Simulation summary

As1 Mo2 P1 (#26) / MACE-MPA-0 (machine-learned potential) / shear sound speed (polycrystalline): 3.751 km/s / Debye characteristic temperature from elastic data: 500.0 K
BeZn2TeSe2 (Cm) / r²SCAN / shear sound speed (polycrystalline): 2.525 km/s / Debye characteristic temperature from elastic data: 295.6 K